Calculated properties

At the r²SCAN+rVV10 level, the band of the Si-O stretch of O bonded to Hf and Si (one mode per cell) at the reacting site after the step O-H* + Hf(MeCp)2Me(OMe) → O-Hf(MeCp)2(OMe)* + CH4 on α-cristobalite SiO2(101) with 4.9 single silanols per nm² (1.6 nm² cell) (remark: such values missed their lab check in r2SCAN+rVV10; the product may have lower forms) shows a ν̃_harm of 1030 1/cm.
According to r²SCAN, Os migration by the vacancy mechanism in Ta2AlC (P63/mmc) (on Al's site, paired with a vacancy of Al) (remark: this method missed its lab check; diffusion in real samples may be far faster) has an E$_{a}$ for diffusion, equilibrium c$_{v}$, vs. bulk Al of 4.06 eV.
At the ωB97X-D3(BJ) level, an intermediate of the gas-phase ligand exchange Ni(acac)2 + AlH(CH3)2 → NiH(acac) + Al(acac)(CH3)2 (triplet, with both the old and the new bonds; acac: acetylacetonate) shows a r(Al–O) for the bond made in the reaction of 1.87 angstrom and an Al-O Mayer bond order (bond formed by the reaction) of 0.55.
At the HISS level, a Ge-on-Si substitution paired with a P-on-Si substitution (Ge$_\text{Si}$–P$_\text{Si}$) in β-silicon nitride (No. 176) (μ$_{tot}$(q = 0) = 1 μB, μ$_{tot}$(q = -1) = 0 μB, q = 0 in a metastable atomic configuration) (remark: one charge is never the lowest (negative U); it has rearranged away from the named sites; one vibration describes it poorly; from an extrapolated curve; such barriers missed their lab check, and real ones can be far lower) shows a classical hole capture barrier at charge -1 from the configuration coordinate diagram of 0.60 eV.
According to HSE06, interstitial-type O defect near the boundary of non-crystalline Al$_{2}$O$_{3}$ on non-crystalline InGaZn$_{4}$O$_{7}$ (amorphous Al$_{2}$O$_{3}$ layer, 0.1 Å away from interface 1, bonded to 2 oxygen when the charge is +2, and to 2 aluminum and 3 zinc when it is -2) (remark: one site in one model) has a total spin magnetic moment (q = +2) of 0.00 μB, a d(O–O), shortest bond of the O atom, q = +2 of 1.406 angstrom and an IAO-based partial atomic charge on O at total charge +2 of -0.04 e.
At the r²SCAN level, the 12 non-hydroxyl O atoms (those within 4 Å of the defect) at interstitial H (charge -1; as a hydroxyl; nearest metals Ga at 2.4 Å, Zn at 2.4 Å, In at 2.7 Å, Ga at 3.0 Å and Ga at 3.0 Å) in a-InGaZnO (In:Ga:Zn = 1:3:2) (remark: not checked against measurements; a learned potential made the glass; metals trap two of the electrons, and in HSE06 such forms are almost never as stable as charge +1; without the cell's charged background, about 0.2 eV higher per unit of positive charge) shows a mean initial-state ΔE$_{B}$(O 1s) relative to the same atoms with no defect of -0.12 eV.
At the DD-PBE0 on HSE06 geometries level, a Ga-on-Al substitution paired with a Si-on-Al substitution (Ga$_\text{Al}$–Si$_\text{Al}$) in theta-aluminum oxide (charge 0, spin 1/2, on the Al site with 4 O at a mean 1.77 Å and the Al site with 4 O at a mean 1.77 Å, about C1 symmetry, nucleus: Ga with 4 O at 1.84 to 1.95 Å, part of the defect, 2.56 Å from the atom with the most spin) (remark: this charge is never the stable one; the isotropic part lacks core polarization) shows an A$_{iso}$(⁶⁹Ga) of 1627 MHz and a Ga-69 dipolar hyperfine constant A$_{dip}$ (A∥ = A$_{iso}$ + 2A_dip) of 52.5 MHz.
According to PBEsol on r²SCAN geometries, Sc migration by the vacancy mechanism in RuTi (Pm-3m) (on Ti's site, paired with a vacancy of Ti, rich limits set by the pure elements or spontaneous vacancies, ignoring other compounds) (remark: the same calculation in r2SCAN missed its lab check; an upper bound; diffusion in real samples may be far faster) has a Q with thermal equilibrium vacancies (Ru-rich limit) of 4.85 eV and a Q with thermal equilibrium vacancies (Ti-rich limit) of 6.36 eV.
According to DD-r²SCAN, an Au-on-Sn substitution (Au$_\text{Sn}$) in rutile stannic oxide (most stable configuration of each charge state) (remark: the spin is unsure; not checked against measurements) has a (-/0) charge transition level above the VBM of 3.08 eV, a pressure coefficient of ε(0/-1) − E$_{V}$ of 35 meV/GPa and a pressure derivative of the (0/-1) level depth below the conduction-band minimum of 18 meV/GPa.
According to HSE06 on r²SCAN geometries, an In atom (with a share of the trapped electrons; neighbours O at 2.14, 2.26, 2.31 and 2.35 Å; nearest metal In at 3.37 Å; 4.13 Å from the defect) at interstitial H (charge -1; as a hydroxyl; nearest metals Zn at 2.3 Å, In at 2.6 Å, In at 2.6 Å, Zn at 2.9 Å and In at 3.0 Å) in a-InGaZnO (In:Ga:Zn = 4:1:1) (remark: such values missed their lab check, which had only other elements; a learned potential made the glass; it may ionize in a larger cell; metals trap two of the electrons, and in HSE06 such forms are almost never as stable as charge +1) has a QCC C_Q for In-115 of -182 MHz and an EFG tensor asymmetry of 0.39.
At the HSE06 on r²SCAN geometries level, an O atom (bonded to 1 In and 3 Zn; 3.28 Å from the defect) (the higher in coupling of 2 such) at an O vacancy with one H 3.7 Å away (charge -1; as H on metal; the missing O was bonded to 4 Zn; the metals nearest to the vacant site are Zn at 1.3 Å, Zn at 1.7 Å, Zn at 1.7 Å, Zn at 2.8 Å and In at 3.3 Å) in In-Zn-O in the amorphous phase (In:Zn at. ratio 1:3) (remark: such values missed their lab check; a learned potential made the glass; it may ionize in a larger cell; metals trap two of the electrons, and in HSE06 such forms are almost never as stable as charge +1; includes a lasting rearrangement of the glass) shows a ¹⁷O C_Q of -2.67 MHz.
According to r²SCAN+rVV10, O-deficient, N-doped monoclinic HfO$_{2}$ (P21/c), 3.12% of anion sites holding N and 1.56% of O sites empty for charge neutrality (Hf$_{32}$O$_{61}$N$_{2}$ supercell in its lowest-energy orientation, clamped to the 0% biaxially strained (001) plane of the polar phase) has a Q$_{Bader}$(Hf), mean of 2.71 e, a Q$_{Bader}$(N), mean of -1.76 e and a Q$_{Bader}$(O), mean of -1.36 e.
According to optB88-vdW on rev-vdW-DF2 geometries, an ordered monolayer of the phosphonic acid C18H39O3P (R-PO(OH)2 → RPO3H* + ½ H2, R = octadecyl) on clean Nb(110) (5.21 × 10¹⁴ molecules/cm², 2 per cell) (remark: not checked against measurements; noisy by about 0.05 eV) has a bare-substrate work function of 4.71 eV.
At the r²SCAN+rVV10 level, a 4-layer stack of WSi2N4 in AbBcBbA CaAbAaC AbBcBbA BcCaCcB stacking (sites lettered from the bottom, anions in capitals) (remark: not checked against measurements) shows an interlayer adhesion energy per interface of 27.65 meV Å⁻², an electrostatic potential difference (vacuum above minus vacuum below) of 134.1 mV and a perpendicular 2D polarization P$_{⊥}$ (positive from bottom to top) of 1.187 pC/m.
According to G0W0 from r²SCAN + r²SCAN relaxation energies, the Si interstitial (Si$_\text{i}$) in ordered In$_{0.25}$Al$_{0.75}$P (No. 215) (chemically ordered alloy) (remark: a lower state may be missing; the guest may have taken a host atom's site; an unsure finite-size correction; the host's gap may be too narrow; not converged with the cell's size; not checked against measurements) has a (2+/4+) charge transition level above the VBM of 0.70 eV.
According to r²SCAN-D4//rev-vdW-DF2, solid Pd(C7H5O2)2 (C7H5O2 has SMILES O=c1cccccc1[O-]) (molecular crystal, space group P21/c, Z = 4 in the primitive cell) (remark: the same calculation in rev-vdW-DF2 missed its lab check on differences between like compounds; melting and decomposition are ignored; this method overstates metal-organics' vapor pressures, on average over tenfold) has a log10 of the 25 °C saturation vapor pressure in Pa of -9.9, a log10 of the 225 °C saturation vapor pressure in Pa of 0.6, a log10 of the 275 °C saturation vapor pressure in Pa of 2.0, a log10 of the 325 °C saturation vapor pressure in Pa of 3.2 and a T$_{sub}$(P$_{vap}$ = 1 Torr) of 553 K.